tantalum manganese germanide TaMn₂Ge (Fm3̄m), (110) face, t_film = 4.2 Å
functional: HSE06
magnetic moment: 1.4 μB/atom

magnesium nickel oxide MgNiO₃ (R3̄), (0001) face, t_film = 13.5 Å
functional: HISS
theoretical E_g (direct): 3.415 eV